First-principles data

| Crystal | Symmetry | System | Theory | Computed widest gap in the density of states around EF [eV] | Computed highest occupied to lowest unoccupied eigenvalue gap [eV] | lab value |
|---|---|---|---|---|---|---|
| BLiO₃Sr | #14 | calcium-for-strontium substitution, 1 out of 4 | DFT-r2SCAN | 5.207 | 5.207 | BLiO3Sr (P21/c): optical gap 5.81 eV (powder, Gd-doped phosphor study, sol-gel, diffuse reflectance) |